At the r2SCAN with HSE06 band edges level, a Pb-for-Zr substitution (Pb(Zr)) in hafnium zirconium oxide (HfZrO4) in No. 4 (an ordered alloy) (remark: a further charge may be stable) shows a maximum stable charge state, q_max of 0.00 e and a lowest thermodynamically stable charge state of -2 e. At the r2SCAN+rVV10 level, the band of the skeletal bend at N bonded to two C and two W (mixed with the rock of CH3 bonded to N; the highest in wavenumber of 3 such; one mode per cell) at the reacting site after the step SiMe3(NMe2) → SiMe3* + NMe2* on bare W(110) (1.1 nm² cell) (remark: the product may have lower forms) shows a fraction of the band's vibrational character from the assigned motion of 53 %. At the HSE06 on r2SCAN geometries level, an In atom (bonded to 6 O; 3.55 Å from the defect) at interstitial H (charge +1; as a hydroxyl; nearest metals In at 2.7 Å, In at 2.7 Å, In at 2.8 Å, Ga at 3.0 Å and Ga at 3.4 Å) in a-InGaO (In:Ga = 1:1) (remark: such values missed their lab check, which had only other elements; a learned potential made the glass) shows a ¹¹⁵In quadrupolar coupling constant C_Q of -417 MHz. At the rev-vdW-DF2 level, the band of the rock of CH3 bonded to Si (mixed with the antisymmetric Si-C stretch of CH3 bonded to Si; the 3rd highest in wavenumber of 3 such; one mode per cell) at the reacting site before the step O-H* + O-SiMe2(NMe2)* → (O)2SiMe2* + HNMe2 (earlier: SiMe2(NMe2)2 binds at O-H and loses NMe2 as HNMe2) on amorphous InGaZnO4 with 6.9 OH per nm² (1.2 nm² cell) (remark: not checked against measurements; one small patch, and a learned potential made the glass) shows an infrared band strength per cell for out-of-plane polarisation of 0.4 km/mol.